Computed values

| compound | space group | functional | bulk modulus B [GPa] |
|---|---|---|---|
| Al2As3Ga2Sb | Pm | GGA-PBE | 59 |
| AsK4Li2P | Amm2 | GGA-PBE | 17 |